HSE06 on r2SCAN+rVV10 geometries predicts that an AbbA-BccB-CaaC-AccA-stacked 4-layer GaS (sites labeled bottom to top, uppercase for anions and lowercase for cations) (remark: not checked against measurements) has a fraction of the CBM state localized on layer 1 from the bottom of 10 %, a fraction of the CBM state localized on layer 2 from the bottom of 29 %, a fraction of the CBM state localized on layer 3 from the bottom of 42 % and a fraction of the CBM state localized on layer 4 from the bottom of 19 %.
r2SCAN-D4//ωB97X-D3(BJ) predicts that the gas-phase ligand-exchange reaction GeH4 + AlI3 → GeH3I + AlHI2 (remark: not checked against measurements) has a ΔH of reaction at 298 K of 65.5 kJ/mol.
r²SCAN gives Zr_Hf in polar orthorhombic HfO2 (space group Pca2_1, #29) (net spin moment: 0 μB for charge 0, 1 μB for charge -1) (remark: such values missed their lab check) a structural relaxation energy of the q = 0 state from the atomic positions of the q = -1 state of 0.89 eV, a Huang–Rhys factor on the q = 0 potential energy surface, starting from the q = -1 structure of 20, a ħω_eff, charge state q = 0, along the 0/-1 configuration coordinate of 36 meV, a ħω_eff, charge state q = -1, along the 0/-1 configuration coordinate of 29 meV and a 0 K emission peak width (FWHM) for capture of a VBM hole by the -1 charge state of 0.53 eV.
rev-vdW-DF2//r2SCAN+rVV10 predicts that the reaction H(surface) + 1/2 Br2(g) → Br(surface) + 1/2 H2(g) on 4H-SiC(0001), with one H on each top Si atom, after replacing 6.1 H per nm² by Br (0.98 nm² cell) (remark: r2SCAN+rVV10 missed its lab check on metals; on the hexagonally stacked one of this polytype's two terraces) has a mean energy change of the reaction on going from zero to this coverage of -1.15 eV.